First-principles data

Crystal; Symmetry; Method; Mean density of states in a window of roughly ±0.2 eV centred on EF [states/eV per atom]
titanium vanadium molybdenum nitride TiVMoN3; #156; LAK; 0.471